First-principles data

- CdZnS2 (P3m1): PET-OMat-S+D3(BJ) (machine-learned potential) elastic constant C44 18.34 GPa, Voigt-Reuss-Hill Poisson ratio ν_VRH 0.351, longitudinal acoustic velocity (polycrystalline average) 4.555 km/s, polycrystalline transverse sound velocity 2.185 km/s, Debye characteristic temperature from elastic data 260.1 K
- SnZnO2 (P4mm), under an applied pressure of 1.5 GPa: optB88-vdW+U calculated minimum direct band gap 1.747 eV
- AgFeO2 (Cmcm): PBE+U net magnetization 0.00 μB per atom
- VMoN2 (P-3m1): r²SCAN volume 9.3 Å³ per atom
- Ga3As2Sb (Imm2), -0.75% biaxial strain in the (001) plane: PET-OMat-S (machine-learned potential) volume 25.6 Å³ per atom
- NiCu (Pm-3m): rSCAN average Fermi velocity 2.215 10⁵ m/s, largest atomic spin magnetic moment 0.264 μB
- YAl3O6 (R3), +0.8% [0001] uniaxial strain: PBEsol strain energy Es 0.454 meV atom⁻¹, σ (uniaxial, tension positive) 2.196 GPa
- SnGeSiS6 (Cc), (001)-plane biaxial strain: -1%: LAK conduction-band effective mass 0.66 m0
- Cd3ZnS3Se (R3m), (10-10)-plane biaxial strain: +1.6%: PBEsol strain energy Es 3.402 meV atom⁻¹, avg. in-plane stress (+ = tension) 1.412 GPa
- Sn3SiO8 (P2), +3% [100] uniaxial strain: PBE (remark: doubtful) directionally averaged hole effective mass (harmonic mean) 2.162 m0
- 1T-TiSe2 (P-3m1), -1% biaxial strain in the (0001) plane: r2SCAN+D3(BJ) density of states within about 0.2 eV of the Fermi energy 0.243 states/eV per atom, average Fermi velocity 3.598 10⁵ m/s, strain energy Es 2.281 meV atom⁻¹, avg. in-plane stress (+ = tension) -1.548 GPa
- MgCdSn2O6 (R3), +4.5% [0001] uniaxial strain: PBEsol directionally averaged hole effective mass (harmonic mean) 2.096 m0, strain energy Es 11.08 meV atom⁻¹, σ (uniaxial, tension positive) 6.785 GPa
- MnFeNi2 (Pmm2), -1.2% [100] uniaxial strain: MEAM (force field) volume 11.5 Å³ per atom
- TiTaS4 (P-6m2), under an applied pressure of 0.5 GPa: rev-vdW-DF2 unit-cell parameter a 3.316 Å, unit-cell parameter c 11.96 Å, theoretical density 5.206 g/cm3, average distance from each atom to its closest neighbor 2.455 Å, avg. NN distance at the Ti site (6 neighbors) 2.435 Å
- InGaS2, sheet, -3% biaxial strain in its plane: HSE06@PBE (remark: doubtful) electron affinity χ 3.94 eV
- HfZrO4 (Pmmn), (001)-plane biaxial strain: -1.6%: LDA unit-cell parameter a 3.488 Å, cell length b 3.488 Å, unit-cell parameter c 10.27 Å, theoretical density 8.872 g/cm3, average distance from each atom to its closest neighbor 2.047 Å, shortest Hf–neighbor distance in the first coordination shell 2.041 Å